First-principles data

Q: What does r2SCAN+U give for Cr2P5O15 in P2/c?
A: The mean Bader basin volume (Cr) is 9.0 Å³, the mean Bader basin volume (P) is 2.8 Å³ and the mean Bader basin volume (O) is 15.7 Å³.

Q: What does r2SCAN+rVV10 give for Ta3NbS8 in R-3m?
A: The mean Bader basin volume (Ta) is 12.1 Å³, the mean Bader basin volume (Nb) is 12.2 Å³ and the mean Bader basin volume (S) is 23.9 Å³.

Task: estimate the r²SCAN result for LaNi3ZnAl in P2/m.
Answer: mean Bader basin volume (La) 20.5 Å³, mean Bader basin volume (Ni) 15.8 Å³, mean Bader basin volume (Zn) 15.7 Å³ and mean Bader basin volume (Al) 9.4 Å³

Task: estimate the r²SCAN result for BaSr6Zn2 in C2/m.
Answer: mean Bader basin volume (Ba) 41.5 Å³, mean Bader basin volume (Sr) 40.3 Å³ and mean Bader basin volume (Zn) 59.7 Å³

Task: estimate the r²SCAN result for Na5CuAs2 in P63/mmc.
Answer: mean Bader basin volume (Na) 11.2 Å³, mean Bader basin volume (Cu) 28.6 Å³ and mean Bader basin volume (As) 52.9 Å³

Task: estimate the r²SCAN result for Mn5As4 in Cmc21.
Answer: mean Bader basin volume (Mn) 12.2 Å³ and mean Bader basin volume (As) 23.6 Å³

Task: estimate the r²SCAN result for Mg2ZrTi in P4mm.
Answer: mean Bader basin volume (Mg) 16.9 Å³, mean Bader basin volume (Zr) 28.7 Å³ and mean Bader basin volume (Ti) 22.7 Å³

Q: What does r²SCAN give for Mg3Pt2Zn4 in P-3m1?
A: The mean Bader basin volume (Mg) is 5.6 Å³, the mean Bader basin volume (Pt) is 27.5 Å³ and the mean Bader basin volume (Zn) is 16.2 Å³.